## InB<sub>2</sub>P<sub>3</sub> (space group Imm2)
MACE-MPA-0 (machine-learned potential) results
isotropic shear modulus μ (Hill approximation): 44.71 GPa
Young's modulus (Voigt–Reuss–Hill average): 116.8 GPa

## Pb<sub>7</sub>S<sub>4</sub>Se<sub>3</sub> (space group R-3m)
PET-OMat-S (machine-learned potential) results
isotropic shear modulus μ (Hill approximation): 24.72 GPa
Young's modulus (Voigt–Reuss–Hill average): 63.27 GPa
elastic stiffness constant C<sub>11</sub>: 79.59 GPa
elastic stiffness constant C<sub>12</sub>: 26.62 GPa
elastic stiffness constant C<sub>13</sub>: 37.92 GPa
elastic stiffness constant C<sub>33</sub>: 67.42 GPa